Computed values

r2SCAN+rVV10 gives the reaction Al-O + H2 → Al-H + H-O of one molecule with one Al-O bond in amorphous HfAl2O5 network (product, at a typical 1.79 Å Al–O bond, attacked Al bonded to 4 O, leaving O to 2 Al and 2 Hf at 107°, 109° and 110° to the bond) (remark: a learned potential made the glass; other bonds change too; the attacked bond doesn't fully break) a Bader atomic charge Q of the attacked aluminum centre of 2.49 e, a q_Bader(leaving O) of -1.50 e, a q_Bader(attacking H of the molecule) of -0.68 e and a QTAIM charge of the transferred H atom of 0.66 e.
r2SCAN+rVV10 predicts that the reaction Al-O + HCl → Al-Cl + H-O of one molecule with one Al-O bond in amorphous Zr2Al2O7 (at one 1.81 Å bond picked as typical, with the attacked Al bonded to 5 O, and the leaving O to 1 Al and 2 Zr at angles of 101° and 125° to the bond, in the product) (remark: a learned potential made the glass; other bonds change too; the molecule falls apart with no barrier; the attacked bond doesn't fully break) has a Bader atomic charge Q of the attacked aluminum centre of 2.51 e, a q_Bader(leaving O) of -1.38 e, a Bader charge on the Cl atom of the molecule of -0.86 e and a QTAIM charge of the transferred H atom of 0.62 e.
r2SCAN+rVV10 predicts that the reaction Al-O + HF → Al-F + H-O of one molecule with one Al-O bond in amorphous LaAlO3 (at one 1.79 Å bond picked as typical, with the attacked Al bonded to 4 O, and the leaving O to 2 Al and 1 La at angles of 93° and 126° to the bond, in the product) (remark: a learned potential made the glass; other bonds change too; the molecule falls apart with no barrier; the attacked bond doesn't fully break) has a Bader atomic charge Q of the attacked aluminum centre of 2.50 e, a q_Bader(leaving O) of -1.53 e, a Bader charge on the F atom of the molecule of -0.88 e and a QTAIM charge of the transferred H atom of 0.65 e.
r2SCAN+rVV10 predicts that the reaction Al-N + H2S → Al-SH + H-N of one molecule with one Al-N bond in amorphous AlN network (in the product state for one representative 1.87 Å Al–N bond, attacked Al initially coordinated by 4 N, leaving N by 3 Al at 110° and 114° to that bond) (remark: a learned potential made the glass; other bonds change too; the molecule falls apart with no barrier; the attacked bond doesn't fully break) has a Bader atomic charge Q of the attacked aluminum centre of 2.42 e, a q_Bader(leaving N) of -2.02 e, a Bader charge on the S atom of the molecule of -0.85 e and a QTAIM charge of the transferred H atom of 0.39 e.